crystal & space group & case & method & result \\
\hline
VMoCo2Si2 & Pmn21 & ε_biax = -0.75% in the (001) plane & PET-MAD-S 1.6 (machine-learned potential) & E_strained − E_unstrained 1.772 meV atom⁻¹; average of the two in-plane principal stresses (tension taken as positive) -3.170 GPa \\
MoW3S8 & Imm2 & +1.2% [001] uniaxial strain & PET-OMAD-S+D3(BJ) (machine-learned potential) & E_strained − E_unstrained 1.670 meV atom⁻¹; longitudinal stress in uniaxial tension (+) or compression (−) 2.725 GPa \\